## HfSeTe in P3m1, Br substituting for Se (site 1 of 4), 1 in 16
r²SCAN results
density of states N(E) averaged over approximately E_F ± 0.4 eV: 0.234 states/eV per atom

## monoclinic Al6Ga2N4SbAs3 in Cm
GGA-PBEsol results
V/N: 16 Å³ per atom

## monoclinic NbFrOBr4 in C2, substitutional sulfur impurity at the oxygen site, 1 out of 5
r²SCAN results
unit cell dimension b: 4.367 Å
c-axis length: 8.495 Å
average nearest-neighbor distance at the doped site: 2.168 Å
ΔV_atom/V_atom: 3.834 %

## NiCu4 in I4/mmm, (101) surface, 7.4 Å film
r²SCAN results
average distance from each atom to its closest neighbor: 2.444 Å
distance between the top and bottom atomic planes of the slab: 6.782 Å
minimum nearest-neighbour distance: 2.430 Å

## stannite Cu2HgSiTe4 in I-42m, As substituting for Te, 1 in 16
HSE results
calculated max. energy gap near E_F: 0.799 eV
calculated E_gap (HOMO-LUMO): 0.000 eV

## cubic Cu3Ba4O6Se in Im-3m
r²SCAN+D3(BJ)-ATM results
density of states N(E) averaged over approximately E_F ± 0.4 eV: 0.156 states/eV per atom

## tetragonal MoNb4 in I4/m, (110) surface plane, 5.1 Å thick film
r²SCAN results
density of states N(E) averaged over approximately E_F ± 0.2 eV: 1.198 states/eV per atom

## rhombohedral NiPtCoFe in R3m
MACE-MPA-0 (machine-learned potential) results
V/N: 13 Å³ per atom

## rhombohedral Pd3Se8 in R-3, substitutional nickel impurity at the palladium site, 1 out of 9
HSE results
remark: doubtful: it includes the strain energy of another functional's geometry
substitutional energy: 0.3 eV

## Hf2Co12Si7 in P-6, neutral Hf vacancy (18-fold site), 42-atom cell, from the pure elements
MACE-MPA-0+D3(BJ) (machine-learned potential) results
defect formation enthalpy ΔH_f: 4.8 eV

## tetragonal UPS in P4/nmm, substitutional chlorine impurity at the sulfur site, 1 out of 8
MS-B86bl results
remark: doubtful: it includes the strain energy of another functional's geometry
substitutional energy: 1.0 eV

## cubic Co4RhNb in F-43m
PBEsol+DMFT results
largest paramagnetic-state d-shell local moment at long times: 0.636 Bohr magnetons
highest instantaneous on-site magnetic moment of the d electrons: 1.749 Bohr magnetons